Simulation summary

| compound | space group | system | theory | remark | result |
|---|---|---|---|---|---|
| reaction Al(CH3CH(CH2)CH3)* + H* → Al* + CH3CH(CH3)CH3* on Al-terminated D023-ZrAl3(110) | - | - | harmonic transition-state theory on RPBE//rev-vdW-DF2 | - | log₁₀(k1/s⁻¹), forward step, per site with θ = 1 for each adsorbed reactant, T = 200 °C -5.8; log₁₀(k1/s⁻¹), forward step, per site with θ = 1 for each adsorbed reactant, T = 300 °C -2.5; log₁₀(k1/s⁻¹), forward step, per site with θ = 1 for each adsorbed reactant, T = 400 °C -0.1; log10 of the reverse rate constant in s⁻¹ at 300 °C, per site at unit coverages -5.0 |
| gaseous SiBr3OCH(CH3)2 | - | - | ωB97X-D3(BJ) | - | dipole moment 2.29 D |
| gas-phase reaction AlH(CH3)2 + CH3CH2OH → Al(CH3CH2O)(CH3)2 + H2 | - | - | r2SCAN-D4//ωB97X-D3(BJ) | the same calculation in ωB97M-V missed its lab check on activation energies | Δ‡H at 298 K (singlet PES, referenced to separated reactants) -56.9 kJ/mol |
| Cl transport along the Σ5 (001) twist grain boundary in fcc Cu | - | - | r2SCAN meta-GGA | this method missed its lab check | diffusion activation energy along [310], including any defect formation 0.92 eV; diffusion activation energy along [-130], including any defect formation 0.92 eV |
| niobium carbide (NbC) | No. 225 | Os atom occupying a C lattice site | RPBE on r2SCAN geometries | not checked against measurements; the ideal crystal is unstable in this method | Os impurity formation energy, referenced to bulk Os and diamond 5.97 eV |
| AlMe2(OiPr) adsorbed on bare θ-TaN(0001), ending in Ta | - | coverage 1.12 per nm², reacted: split into AlC5H12O (on Ta) and H (on Ta), 1 C-H bond opened | vdW-DF2 | the same calculation in r2SCAN+rVV10 missed its lab check; counts from the monomer, though the vapour can be largely dimers; the surface is metastable, as it has a lower form; other products may be lower | reactive adsorption energy relative to the gas-phase molecule (negative = exothermic) -3.46 eV |
| bare CoSi2(111), ending in a Si-Co-Si trilayer | - | ordered monolayer of the amine C4H11N (R-NH2 → RNH2*, R = butyl), 5.47 molecules per nm², 2 per cell | BEEF-vdW on rev-vdW-DF2 geometries | not checked against measurements | work function of the bare surface 5.36 eV |
| amorphous ternary oxide containing gallium and zinc in a mole ratio of 1 to 1 | - | O atom (bonded to 2 Ga and 1 Zn; 3.20 Å from the defect) at an O vacancy (charge 0; the missing O was bonded to 2 Ga and 1 Zn; nearest metals Ga at 1.5 Å, Ga at 1.7 Å, Zn at 2.5 Å, Ga at 3.5 Å and Ga at 3.8 Å) | r2SCAN meta-GGA | such values missed their lab check; a learned potential made the glass | ¹⁷O quadrupole coupling C_Q (eQV_zz/h) 4.00 MHz; electric field gradient asymmetry parameter 0.89 |
| zinc-blende AlAs | F-43m | vacancy of As next to interstitial H, charge -1, Cs symmetry, local vibrational mode: the 2nd highest of 5, a bend or wag of H across its bonds to Al and Al | HSE06 at r2SCAN's lattice | - | vibrational wavenumber in the harmonic approximation using a cell with 64 sites and a single k point 489 cm^-1 |
| GaN with Si3N4 films on its polar faces | - | N atom (bonded to 3 Si at 1.71 to 1.78 Å; 4.8 Å from the defect's centre; 5.3 Å into the amorphous Si3N4 from the interface at the N face (000-1) of GaN) at an N vacancy (charge 0; spin moment 1 μB; 5.1 Å into the amorphous Si3N4 from the interface at the Ga face (0001) of GaN) in a stack | HSE06 ΔSCF | atoms' shifts narrowly missed their lab check; one small model of the interface; the mean of any spin-split line; includes a wider rearrangement of the stack; atoms move off their sites; a lower structure may be missing | N 1s core-level shift relative to the same atom in the defect-free structure -0.26 eV |
| amorphous-phase In2O3 | - | O atom (bonded to 3 In; 2.83 Å from the defect) at an O vacancy (charge 0; the missing O was bonded to 4 In; nearest metals In at 1.9 Å, In at 2.0 Å, In at 2.4 Å, In at 2.5 Å and In at 3.6 Å) | LAK on r2SCAN geometries | such values missed their lab check; a learned potential made the glass; it may ionize in a larger cell | ¹⁷O quadrupole coupling C_Q (eQV_zz/h) 4.85 MHz |
| Pd_3 on α-cristobalite SiO2(101) with 4.9 F/nm² | - | unreacted with the surface | rev-vdW-DF2 | the same calculation in r2SCAN+rVV10 missed its lab check; the flat form isn't level | energy change on going from the flat-lying to the heaped or upright form -0.19 eV |
| the transition state of the gas-phase ligand exchange Hf(N(CH3)2)3Cp + BH3 → HfH(N(CH3)2)2Cp + BH2N(CH3)2 | - | singlet path, step 2 of 2 | ωB97X-D3(BJ) | - | boron–nitrogen distance for the bond that the reaction forms 1.51 angstrom; boron-nitrogen bond order from Mayer analysis for the bond that the reaction forms 0.99 |
| gaseous AgCp | - | name: (cyclopentadienyl)silver | G0W0@ωB97X-D3(BJ)//ωB97X-D3(BJ) | not checked against measurements | binding energy of occupied level 7, counted from the highest, with levels of like energy grouped 12.8 eV; binding energy of occupied level 8, counted from the highest, with levels of like energy grouped 13.1 eV; binding energy of occupied level 9, counted from the highest, with levels of like energy grouped 13.6 eV; binding energy of occupied level 10, counted from the highest, with levels of like energy grouped 16.6 eV; binding energy of occupied level 11, counted from the highest, with levels of like energy grouped 17.1 eV; binding energy of occupied level 12, counted from the highest, with levels of like energy grouped 21.4 eV |
| gaseous Sn(CH3C(O)O)Cl3 | - | - | ωB97X-D3(BJ) | - | dipole moment 4.32 D |
| fluorinated anatase TiO2(101), with 5.2 terminal F and 5.2 bridging F per nm² | - | surface Ti atom (bonded to 2 F and 4 O, and to O of the adsorbate; 1.5 Å below the adsorbate-free surface's top heavy atom) beside intact adsorbed acetic acid, coverage 0.86 per nm² | PBEsol ΔSCF on r2SCAN+rVV10 geometries | its lab check passed, but had no case like this; its calibration, in a metal, may not carry over; functionals disagree widely; less sure for a transition metal in a compound | Ti 2p3/2 binding energy (referenced to the vacuum level of the adsorbate-free surface, calibrated to one measured line) 465.34 eV |